Calculated properties

Calculations on In2GaAlAs4 [Pm, No. 6] ((001)-plane biaxial strain: -1%) with SevenNet-0 (machine-learned potential) yield an energy relative to the unstrained cell of 1.457 meV/atom and a mean in-plane stress, positive in tension of -0.887 GPa. With GGA-PBE, we obtain for Sr2NCl [R-3m, No. 166] ((0001) plane strained biaxially by -4.5%, remaining dimensions unchanged) an energy relative to the unstrained cell of 41.18 meV/atom and a mean in-plane stress, positive in tension of -6.632 GPa.